Simulation summary

Crystal, Symmetry, System, Method, Defect formation energy [eV]
monoclinic Ho5 S7, "C2/m, No. 12", "neutral Vac_S defect, Wyckoff position 4i (0.04, 0, 0.79), S-rich limit", r2SCAN, 4.89